DFT results

At the the RPA on a reaction (on r²SCAN's orbitals, with some energies from r²SCAN) level, PbAlF$_7$ (P2$_1$) (reaction: cathode_Li) (remark: from its rivals and with the correction of another form of a product) shows a mean discharge potential against lithium with a lower cut-off of 1.5 V from the random-phase approximation (RPA) of 4.08 V.